Calculated properties

HSE06 on r2SCAN geometries predicts that MgZnO2(Pmc21):Ge_Zn 6.25%, 1.3×10²¹ cm⁻³ (ordered-alloy crystal, periodically repeated neutral dopant, fixed undoped r2SCAN cell, mirror-only (m) site, no spin–orbit coupling) (remark: not checked against measurements; another form is close in energy, and other methods may prefer it) has a calculated mean position of the Ge s gap level above E_VBM of 1.95 eV, a calculated bottom of the Ge s level in the gap, above the valence band edge of 1.94 eV, a calculated energy of the top of the Ge s gap level above Ev of 1.96 eV, an occupation fraction of the Ge s-derived gap state of 100 % and a percentage of the Ge s defect level within the gap projected onto Ge of 31 %.